First-principles data

r²SCAN+rVV10 predicts that a BiPd₂(11-20) slab (P6₃/mmc) (remark: perhaps lowered by a distortion) has a surface energy of 0.9 J/m².

r²SCAN+rVV10 gives Cs₅BC₅ (C222₁) a volume of 45 Å³ per atom.

r²SCAN+rVV10 gives Mg₂AlO₅B (Pbam) a density of 3.47 g/cm³, an energy above competing phases of -3 meV/atom and a cohesive energy of 6.17 eV/atom.

r²SCAN+U+rVV10 gives a Cu₂₃O₁₂(0001) slab (P-3m1) a surface energy of 0.7 J/m².